First-principles data

formula & space group & system & theory & EA [eV] \\
\hline
In2AlNAs2 (100) surface & No. 119 & thickness t = 4.0 Å & DFT-PBEsol & 4.33 \\